Computed values

| compound | symmetry | functional | compression modulus [GPa] |
|---|---|---|---|
| GaBa | P-1, no. 2 | r²SCAN | 26 |